First-principles data

At the PET-OMat-S (machine-learned potential) level, NiCdGa (Amm2) (remark: without LO-TO splitting) shows an ω_max(Γ) of 265 cm-1.

At the DFT-LDA level, SiS (Cmc21) (+1% biaxial strain in the (010) plane) shows a computed electronic band gap of 0.28 eV.

At the DFT (PBEsol) level, beta-Ta2N shows a cell volume per atom of 13.1 Å³/atom.

At the HSE06 hybrid DFT level, TaCoGe (P4/nmm) shows an E_f of -0.25 eV atom⁻¹.

According to DFT (PBEsol), Na2LiO3 (Cm) has a static dielectric constant of 5.6.

According to BLYP, YMn2O6 (P-31m) has a density of states within about 0.2 eV of the Fermi energy of 0.551 states/eV per atom, a DOS spin polarization near E_F of 100 % and a largest local magnetic moment (spin contribution) of 2.342 μB.

At the BLYP level, ordered Sn0.5Ge0.5P0.25As0.75 (C2) shows a density of states within about 0.2 eV of the Fermi energy of 0.254 states/eV per atom.

At the EV93 level, SbInO3 (R3c) shows an ε_∞ (isotropic average) of 4.591, a long-wavelength index of refraction (isotropic average) of 2.143 and a refractive index difference n_e − n_o of -0.101.

According to HISS, YLuSbTe (C2/m) has a cell volume per atom of 28.6 Å³/atom.

At the evGW@r²SCAN level, RbLiTiF6 (P312) shows a computed minimum direct band gap of 11.94 eV.

At the r2SCAN meta-GGA level, SnSi2Ge3 (Cm) shows a hole effective mass m_h* harmonically averaged over directions of 0.113 m₀.

According to M06-HF, Li2TaBiO6 (R3) (+1.5% biaxial strain in the (0001) plane, other dimensions held) has a computed electronic band gap of 9.11 eV.